At the hybrid DFT (HSE06) level, a neutral W vacancy in a sheet of MoWS₂Te₂ (36-atom cell, chemical potentials of the pure elements) shows a defect formation energy of 5.1 eV. At the DFT (LDA) level, the (110) facet of CdZr [P4/nmm] (6.5 Å thick) (remark: doubtful: it includes the strain energy of another functional's geometry) shows a surface energy γ of 1.6 J/m2. According to hybrid DFT (HSE06), a (11-20) film of Co2NiSi3 (about 8 Å thick ({110} on the underlying cubic axes)) has a WF of 5.0 eV. At the optB88-vdW level, the (110) facet of Pt₂ScY [Fm3̄m] (9.5 Å thick) shows a WF of 3.5 eV. According to N12, Pt3Ir2Co [Cmmm] has an average DOS within approximately ±0.4 eV of the Fermi level of 1.439 states/eV per atom, a spin polarization P close to the Fermi level of -8.27 % and a largest on-site spin moment of 1.713 μ_B. According to DFT-PBEsol, GaPtCoMn [F4̄3m] has a θ_D from elastic constants of 344.7 K. According to SOGGA, a neutral Se vacancy in NbZrSe₂Te₂ [P2/m] (24-atom host supercell) has an average DOS within approximately ±0.4 eV of the Fermi level of 0.490 states/eV per atom. At the r2SCAN+D3(BJ)-ATM level, a Ru-for-Ti substitution in tetragonal TiSrO₃ (site fraction 1/8) shows a total magnetization of the cell of 2 μ_B and a largest on-site spin moment of 1.250 μ_B.